Computed values

Zr2SSe3 [#31], 2D form, 4L | HSE06+D3 (remark: doubtful) | ionization potential (IP) 6.04 eV
Al2GaPAs2 [#44], (010)-oriented surface, 17.8 Å thick | DFT (LDA) | ionization potential (IP) 5.43 eV
In3GaSe3S [#26], 2D form, 2L | r2SCAN-L (remark: doubtful) | ionization potential (IP) 5.87 eV
Mn2NiO8 [P-3], sheet, 1 layer | DFT (LDA) | ionization potential (IP) 7.70 eV